triclinic Ca16SmCu31O64 (P-1) | r2SCAN meta-GGA (remark: 4f moments left out) | magnetic moment per atom: 0.00 Bohr magnetons per atom
orthorhombic ordered ZrFeGe0.5Si0.5 (Pmma), (011) face | r2SCAN meta-GGA | work function Φ: 3.85 eV
tetragonal PaNTe (P4/nmm) | r2SCAN meta-GGA | theoretical density: 9.02 g/cm3 | decomposition energy (negative if stable): -176 meV per atom | cohesive energy per atom: 6.22 eV/atom
tetragonal Cd2PCl (I-42d) | HSE06+D3 | atomic volume: 26.9 Å^3/atom
NiRh3 (Pm-3m) | r2SCAN meta-GGA | theoretical density: 11.61 g/cm3 | decomposition energy (negative if stable): 20 meV per atom | cohesive energy per atom: 5.22 eV/atom | DOS(EF): 0.94 per eV per atom
cubic NaPd6O8 (Pm-3) | r2SCAN meta-GGA | formation energy per atom: -0.69 eV/atom
orthorhombic Ca2CrTc2O12 (Pbcn) | r2SCAN meta-GGA | atomic volume: 20.2 Å^3/atom
Ni4Zn4As4H (Cm) | r2SCAN meta-GGA | magnetic moment per atom: 0.00 Bohr magnetons per atom
tetragonal AgMgBeAlTe4 (I-4) | r2SCAN+rVV10 | formation energy per atom: -0.56 eV/atom
monoclinic Be19Sn3Ge20P38 (P2) | r2SCANh | formation energy per atom: -0.27 eV/atom
orthorhombic Lu2Cr3O12 (Fddd) | HSE06 hybrid DFT | calculated minimum direct band gap: 3.29 eV
Zr4C2ON (R-3m) | r2SCAN meta-GGA | G-modulus: 147 GPa | tensile modulus: 363 GPa
rhombohedral Nb8Fe9Al7 (R-3m) | r2SCAN meta-GGA | magnetic moment per atom: 0.00 Bohr magnetons per atom
Cd3Ga2S6 (Fdd2) | r2SCAN meta-GGA | atomic volume: 23.4 Å^3/atom
monoclinic AgNi2O4 (P2/m), (111) face | r2SCAN meta-GGA | work function Φ: 5.72 eV
trigonal Fe2Co3Si (P-3m1) | r2SCAN meta-GGA | magnetic moment per atom: 1.82 Bohr magnetons per atom